magnesium monoxide [Fm-3m], Pd-for-Mg substitution, charge state +2
functional: r2SCAN
distance from Pd to O (the 6 nearest O): 2.03 Å
stretching force constant between Pd and O (the 6 nearest O): 10.4 eV/Å²